DFT results

Within r2SCAN meta-GGA, Mo on the Ta site (Mo_Ta) (6-fold site) in Ti3Ta3Al2C4 [P-3m1] (1 in every 12 substituted) is found to have a density of states within about 0.4 eV of the Fermi level of 0.294 states/eV per atom.